Simulation summary

compound  case  functional  remark  magnesium segregation energy relative to the mid-slab position, negative values favorable [eV per Mg]
free-standing α-Al₂O₃(0001) slab (corundum, R-3c) with 7 cation layers  indices on the 4.8×4.8×13.0 Å cell, (2×2) cell, no passivation, 2 Mg_Al and 1 V_O per 78 Å² supercell, dopants in the top cation layer  PBEsol on r2SCAN+rVV10 geometries  the same calculation in r2SCAN+rVV10 missed its lab check  -0.524